RbNiCoCl6 (P312) | r²SCAN+U+rVV10 | electron density of states mass: 21 m_e | effective density of conduction states at 300 K: 2.4e+21 per cm³ | distance to the next conduction band of its spin: 0.02 eV | distance to the conduction bottom of the other spin: 0.00 eV | hole mass: 6.7 m_e | hole density of states mass: 7.6 m_e
Ca3Al2O6 (I4/mmm, tetragonal) | r²SCAN | electron density of states mass: 0.80 m_e | effective density of conduction states at 300 K: 1.8e+19 per cm³ | distance to the next conduction band: 1.03 eV | hole mass: 1.1 m_e | hole density of states mass: 2.2 m_e | effective density of valence states at 300 K: 8e+19 per cm³
C4H4N6O4 (P21/c, monoclinic) | r²SCAN+rVV10 | electron density of states mass: 4.3 m_e | effective density of conduction states at 300 K: 2.3e+20 per cm³ | distance to the next conduction band: 0.00 eV | hole mass: 3.2 m_e | hole density of states mass: 4.1 m_e | effective density of valence states at 300 K: 2.1e+20 per cm³
Ca2NiTiO6 (R-3) | r²SCAN+U | electron density of states mass: 3.6 m_e | effective density of conduction states at 300 K: 1.7e+20 per cm³ | distance to the next conduction band: 0.00 eV | hole mass: 2.7 m_e | hole density of states mass: 8.6 m_e | effective density of valence states at 300 K: 6.3e+20 per cm³
MnP5O15 (P21/m, monoclinic) | r²SCAN+U+rVV10 | electron density of states mass: 22 m_e | effective density of conduction states at 300 K: 2.6e+21 per cm³ | distance to the next conduction band of its spin: 0.00 eV | distance to the conduction bottom of the other spin: 0.41 eV | hole mass: 27 m_e | hole mass within layers: 25 m_e
ordered Li2Sr0.5Ca0.5SiO4 (Pbcm, orthorhombic) | r²SCAN | electron density of states mass: 0.61 m_e | effective density of conduction states at 300 K: 1.2e+19 per cm³ | distance to the next conduction band: 0.42 eV | hole mass: 3.8 m_e | hole density of states mass: 3.3 m_e | effective density of valence states at 300 K: 1.5e+20 per cm³
C7H5MnNO5 (P21/c, monoclinic) | r²SCAN+rVV10 | electron density of states mass: 8.6 m_e | effective density of conduction states at 300 K: 6.4e+20 per cm³ | distance to the next conduction band of its spin: 0.00 eV | hole mass: 22 m_e | hole density of states mass: 18 m_e | effective density of valence states at 300 K: 1.8e+21 per cm³
Tl3NpSb2Se6 (C2/m, monoclinic) | r²SCAN+rVV10 | electron density of states mass: 0.24 m_e | effective density of conduction states at 300 K: 3e+18 per cm³ | distance to the next conduction band of its spin: 0.14 eV | hole mass: 2.2 m_e | hole density of states mass: 2.9 m_e | effective density of valence states at 300 K: 1.2e+20 per cm³